[r2SCAN] URuAsO (space group P4/nmm): enthalpy of formation = -1.81 eV/atom
[r2SCAN+U] spinel Li2ZnMn3O8: avg. Bader charge (Li) = 0.90 e, avg. Bader charge (Zn) = 1.38 e, avg. Bader charge (Mn) = 2.00 e, avg. Bader charge (O) = -1.15 e
[r2SCAN] Sr2Pd4SnGe3 (space group P-4m2): Sr-site V_zz = 1.43 ×10²¹ V/m², η of the EFG at Sr = 0.46, unsigned quadrupole coupling constant (QCC) of Sr = 10.5 MHz, Sr NQR frequency ν_NQR (highest line) = 1.73 MHz, Sn-site V_zz = -17.6 ×10²¹ V/m², η of the EFG at Sn = 0.00
[r2SCAN] Zr5CdPb3 (space group P63/mcm): Zr 4d contribution to N(E_F) in states per eV per Zr atom = 1.01, Cd 4d contribution to N(E_F) in states per eV per Cd atom = 0.013, Pb 6s contribution to N(E_F) in states per eV per Pb atom = 0.010, Pb 6p contribution to N(E_F) in states per eV per Pb atom = 0.12
[r2SCAN] La2YCuS5 (space group Pnma): band gap pressure coefficient = -16.5 meV/GPa, calculated dE_g/d ln V = 1.33 eV, calculated rate of change of the minimum vertical gap with the natural logarithm of volume = 1.33 eV, bulk modulus −V(∂P/∂V) = 80.7 GPa
[HSE06] Ba4PuN5 (space group I4): calculated band gap E_g = 1.73 eV
[r2SCAN+rVV10 shifted to the HSE06 gap] Ruddlesden-Popper Rb3Cd2Cl7: direct absorption onset at α = 1 μm⁻¹ = 4.55 eV, calculated absorption onset relative to the band gap = 0.62 eV, direct absorption onset at α = 10 μm⁻¹ = 6.04 eV, α_dir(589 nm) = 0.00 per μm, ideal PCE at 0.5 μm absorber thickness (direct transitions only) = 0.0 %
[r2SCAN] ScNi2Ge (space group Cmcm): absorptive part ε_2 of the interband dielectric function averaged from 800 to 2500 nm = 31